Crystal	Symmetry	Method	Result	experimental value
InMnI₃	P-6c2, No. 188	r²SCAN+U+rVV10	density ρ 4.90 g cm⁻³; decomposition energy (negative if stable) 78 meV atom⁻¹	-
MoNbAlO₇	R3, No. 146	r2SCAN	density ρ 2.83 g cm⁻³; decomposition energy (negative if stable) 34 meV atom⁻¹; E_coh 6.21 eV/atom	-
Mo₂K₃Cl₉	R3, No. 146	r2SCAN	density ρ 2.80 g cm⁻³; decomposition energy (negative if stable) -2 meV atom⁻¹; E_coh 3.51 eV/atom	-
Sr2MnSbO6	I4/m	r2SCAN	density ρ 5.97 g cm⁻³; decomposition energy (negative if stable) -13 meV atom⁻¹; E_coh 5.13 eV/atom	-
VB₂N₂	P6₃/mmc, No. 194	r2SCAN	density ρ 4.64 g cm⁻³; E_coh 5.84 eV/atom; DOS at the Fermi level 0.313 per eV per atom	-
TaRuRb₂O₆	Fm-3m, No. 225	r2SCAN	density ρ 7.21 g cm⁻³; E_coh 5.33 eV/atom	-
Li₄K₂O₃	P4/nmm, No. 129	r2SCAN	density ρ 2.49 g cm⁻³; decomposition energy (negative if stable) 32 meV atom⁻¹; E_coh 3.52 eV/atom	-
RbSb₂O₃Br	Fmm2, No. 42	r2SCAN	density ρ 4.30 g cm⁻³; decomposition energy (negative if stable) 16 meV atom⁻¹; E_coh 3.80 eV/atom	-
LuOHCl₂	P2₁/m, No. 11	r²SCAN+D4	density ρ 5.19 g cm⁻³	-
Tl₇NbSe₂	P-6m2, No. 187	r2SCAN	density ρ 10.01 g cm⁻³; decomposition energy (negative if stable) 19 meV atom⁻¹; E_coh 2.93 eV/atom; DOS at the Fermi level 0.32 per eV per atom	-
IrAg₂K₂O₄	C2/m, No. 12	r2SCAN	density ρ 5.03 g cm⁻³; decomposition energy (negative if stable) 135 meV atom⁻¹; E_coh 3.75 eV/atom	-
MoFeF₆	P4/m, No. 83	r²SCAN+U	density ρ 3.66 g cm⁻³; decomposition energy (negative if stable) 28 meV atom⁻¹	-
Fe3Sn2F13	C2	PBE	density ρ 3.97 g cm⁻³; decomposition energy (negative if stable) 51 meV atom⁻¹; E_coh 4.18 eV/atom; DOS at the Fermi level 0.20 per eV per atom	-
fcc ScH₂	-	PBEsol	density ρ 2.96 g cm⁻³; DOS at the Fermi level 0.23 per eV per atom	density = 2.851 g/cm³ (X-ray)
Ru₂Sb	Fm-3m, No. 225	r²SCAN+rVV10	density ρ 9.89 g cm⁻³; decomposition energy (negative if stable) 565 meV atom⁻¹; E_coh 4.95 eV/atom; DOS at the Fermi level 1.07 per eV per atom	-
Cu₂RaS₂	Fmmm, No. 69	r2SCAN	density ρ 6.05 g cm⁻³; decomposition energy (negative if stable) 73 meV atom⁻¹; E_coh 4.05 eV/atom	-